Simulation summary

## ordered Ta0.8Nb0.2C (I4/m)
SevenNet-l3i5 (machine-learned potential) results
elastic constant C44: 115.2 GPa
Poisson's ratio (Hill average): 0.287
longitudinal speed of sound in a polycrystal: 6.428 km/s
transverse speed of sound in a polycrystal: 3.513 km/s
elastic Debye temperature: 519.9 K

## Zr2Sn (P4/nmm), on the lattice of Zr2Ge
PET-MAD-S 1.6 (machine-learned potential) results
elastic constant C44: 30.01 GPa
Poisson's ratio (Hill average): 0.408

## CoPtNi2Ag4 (I4mm)
PET-OMat-S (machine-learned potential) results
elastic constant C44: 59.54 GPa
Poisson's ratio (Hill average): 0.360
longitudinal speed of sound in a polycrystal: 4.022 km/s
transverse speed of sound in a polycrystal: 1.879 km/s
elastic Debye temperature: 255.9 K

## PdAu5Ga2Bi2 (P3m1)
PET-OMat-S (machine-learned potential) results
remark: doubtful: it relaxed to a cell whose proportions differ from the given one's by over 8%
elastic constant C44: 6.86 GPa
Poisson's ratio (Hill average): 0.450
longitudinal speed of sound in a polycrystal: 2.463 km/s
transverse speed of sound in a polycrystal: 0.741 km/s
elastic Debye temperature: 88.73 K

## Ba2FeZnN (P4/mmm)
SevenNet-l3i5 (machine-learned potential) results
remark: not the ground state
elastic constant C44: 17.12 GPa
Poisson's ratio (Hill average): 0.273
longitudinal speed of sound in a polycrystal: 3.933 km/s
transverse speed of sound in a polycrystal: 2.199 km/s
elastic Debye temperature: 248.4 K

## Cr11Si5 (Pm-3m)
r²SCAN results
remark: doubtful
elastic constant C44: 78.94 GPa
largest spin moment on one atom: 1.899 μB
Poisson's ratio (Hill average): 0.294
longitudinal speed of sound in a polycrystal: 6.124 km/s
transverse speed of sound in a polycrystal: 3.310 km/s
elastic Debye temperature: 481.1 K

## V2CoIrSi2 (P-4m2)
SevenNet-0 (machine-learned potential) results
elastic constant C44: 33.75 GPa
Poisson's ratio (Hill average): 0.421
longitudinal speed of sound in a polycrystal: 5.335 km/s
transverse speed of sound in a polycrystal: 1.967 km/s
elastic Debye temperature: 272.6 K

## Cr3Ti4 (I4/mmm)
PET-OMat-S (machine-learned potential) results
elastic constant C44: 10.42 GPa
Poisson's ratio (Hill average): 0.422
longitudinal speed of sound in a polycrystal: 5.282 km/s
transverse speed of sound in a polycrystal: 1.943 km/s
elastic Debye temperature: 268.9 K

## Zr3Ir2RhAl3 (P-62m)
PET-MAD-S 1.6 (machine-learned potential) results
elastic constant C44: 103.0 GPa
Poisson's ratio (Hill average): 0.351
longitudinal speed of sound in a polycrystal: 4.886 km/s
transverse speed of sound in a polycrystal: 2.342 km/s
elastic Debye temperature: 303.7 K

## Ru3CoNiAl5 (P4mm)
PET-OMat-S (machine-learned potential) results
elastic constant C44: 112.9 GPa
Poisson's ratio (Hill average): 0.267
longitudinal speed of sound in a polycrystal: 6.586 km/s
transverse speed of sound in a polycrystal: 3.713 km/s
elastic Debye temperature: 523.9 K

## Cu3Au-type ScIr3, at 2 GPa
LDA results
elastic constant C44: 199.9 GPa
Poisson's ratio (Hill average): 0.298
longitudinal speed of sound in a polycrystal: 5.194 km/s
transverse speed of sound in a polycrystal: 2.784 km/s
elastic Debye temperature: 380.5 K

## MnNi6In (P4/mmm)
SevenNet-l3i5 (machine-learned potential) results
elastic constant C44: 92.55 GPa
Poisson's ratio (Hill average): 0.312
longitudinal speed of sound in a polycrystal: 5.166 km/s
transverse speed of sound in a polycrystal: 2.702 km/s
elastic Debye temperature: 394.1 K

## Hf3Zr3AgSb2 (P-62m)
PET-OMat-S (machine-learned potential) results
elastic constant C44: 66.26 GPa
Poisson's ratio (Hill average): 0.330
longitudinal speed of sound in a polycrystal: 4.202 km/s
transverse speed of sound in a polycrystal: 2.115 km/s
elastic Debye temperature: 251.8 K

## MgHg3SSe3 (P3m1)
SG4 results
elastic constant C44: 11.30 GPa
Poisson's ratio (Hill average): 0.379
longitudinal speed of sound in a polycrystal: 3.187 km/s
transverse speed of sound in a polycrystal: 1.406 km/s
elastic Debye temperature: 156.8 K

## Mg2Be3SSe4 (R3m)
PET-OMat-S (machine-learned potential) results
elastic constant C44: 12.58 GPa
Poisson's ratio (Hill average): 0.322
longitudinal speed of sound in a polycrystal: 5.104 km/s
transverse speed of sound in a polycrystal: 2.615 km/s
elastic Debye temperature: 319.8 K

## 1T-VSe2 (P-3m1), at 0.5 GPa
LDA results
remark: doubtful
elastic constant C44: 26.92 GPa
Poisson's ratio (Hill average): 0.224